Y4As3Te (Pm-3m) | DFT (r2SCAN) | calculated band gap 0.00 eV
SrCaZr2O6 (R-3, No. 148) | DFT (r2SCAN) | shear modulus 57 GPa | Young's modulus 149 GPa